Computed values

polar orthorhombic hafnium(IV) oxide in Pca2_1, #29, Ti_Hf-Si_Hf associate, charge -1, C1 symmetry, atom: the defect's Si, with 6 O as neighbours by PBEsol at r2SCAN's lattice -> highest single-atom vibrational wavenumber in a 96-site cell with one k-point and all other atoms frozen 507 cm⁻¹
HfSiO4 in I41/amd, P on Si's site next to Ti on Hf's site, charge -2, C1 symmetry, atom: the defect's P, with 3 O and 1 Si as neighbours by RPBE at r2SCAN's lattice -> highest single-atom vibrational wavenumber with all other atoms frozen 665 cm⁻¹
4H-carborundum, Si_C-F_C associate, 4H polytype, charge -1, C1 symmetry, atom: the defect's F, with 1 Si as neighbours by PBEsol at r2SCAN's lattice (remark: the structure may be metastable in r2SCAN) -> highest single-atom vibrational wavenumber with all other atoms frozen 627 cm⁻¹
gallium monoarsenide, V_Ga-B_Ga associate, charge -1, Cs symmetry, atom: the defect's B, with 4 As as neighbours by DFT (r2SCAN) -> highest single-atom vibrational wavenumber with all other atoms frozen 484 cm⁻¹, ν̃_E (intermediate-stiffness axis, all other atoms fixed) 460 cm⁻¹, Einstein wavenumber along the softest principal axis (all other atoms fixed) 456 cm⁻¹
β-gallium sesquioxide in C2/m, #12, Ca_Ga-Be_Ga associate, charge -1, at a 4-fold site of Ga and a 6-fold site of Ga, C1 symmetry, atom: the defect's Be, with 4 O as neighbours by HSE06 at r2SCAN's lattice -> highest single-atom vibrational wavenumber with all other atoms frozen 681 cm⁻¹
molybdenite (moly disulfide) in P6_3/mmc, #194, V_S-N_S associate, 2H polytype, at the measured lattice, charge -1, C3v symmetry, atom: the defect's N, with 3 Mo as neighbours by DFT (r2SCAN) -> highest single-atom vibrational wavenumber with all other atoms frozen 639 cm⁻¹, ν̃_E (intermediate-stiffness axis, all other atoms fixed) 633 cm⁻¹, Einstein wavenumber along the softest principal axis (all other atoms fixed) 407 cm⁻¹
monoclinic ZrO2 in P21/c, Cl on O's site next to Sr on Zr's site, charge +3, at a 3-fold site of O, C1 symmetry, atom: the defect's Cl, with 4 O, 3 Zr and 1 Sr as neighbours by HSE06 at r2SCAN's lattice -> highest single-atom vibrational wavenumber in a 72-site cell with one k-point and all other atoms frozen 494 cm⁻¹
h-BN in P63/mmc, Al on B's site next to N on B's site, at the measured lattice, charge +2, C1 symmetry, atom: the defect's N, with 3 N as neighbours by DFT (PBEsol) -> highest single-atom vibrational wavenumber with all other atoms frozen 1162 cm⁻¹
bixbyite yttrium sesquioxide, O_i-Si_Y associate, charge +1, C1 symmetry, atom: the defect's Si, with 4 O as neighbours by DFT (r2SCAN) -> highest single-atom vibrational wavenumber with all other atoms frozen 650 cm⁻¹, ν̃_E (intermediate-stiffness axis, all other atoms fixed) 629 cm⁻¹, Einstein wavenumber along the softest principal axis (all other atoms fixed) 518 cm⁻¹
aluminium nitride, H_i-Be_Al associate, charge 0, C3v symmetry, atom: the defect's Be, with 3 N, 1 H and 3 Al as neighbours by DFT (r2SCAN) -> highest single-atom vibrational wavenumber with all other atoms frozen 639 cm⁻¹, ν̃_E (intermediate-stiffness axis, all other atoms fixed) 637 cm⁻¹, Einstein wavenumber along the softest principal axis (all other atoms fixed) 516 cm⁻¹
ordered Hf0.5Zr0.5O2 in Pc, #7, F_O, polar orthorhombic phase, Hf and Zr in alternate (001) planes, charge -1, at a 3-fold site of O, C1 symmetry, atom: the defect's F, with 2 Zr, 1 Hf and 4 O as neighbours by DFT (r2SCAN) -> highest single-atom vibrational wavenumber with all other atoms frozen 441 cm⁻¹, ν̃_E (intermediate-stiffness axis, all other atoms fixed) 339 cm⁻¹, Einstein wavenumber along the softest principal axis (all other atoms fixed) 217 cm⁻¹
gallium mononitride, V_Ga-Al_Ga associate, charge -3, C1 symmetry, atom: the defect's Al, with 4 N as neighbours by DFT (r2SCAN) -> highest single-atom vibrational wavenumber with all other atoms frozen 538 cm⁻¹, ν̃_E (intermediate-stiffness axis, all other atoms fixed) 450 cm⁻¹, Einstein wavenumber along the softest principal axis (all other atoms fixed) 424 cm⁻¹